First-principles data

## Si2CN4 (Aea2), Cr_C defect
r2SCAN results
remark: this charge state isn't settled
distance from the Cr atom to its nearest neighbour, N (charge -1): 1.65 Å
displacement of the Cr atom from the lattice site (charge -1): 1.15 Å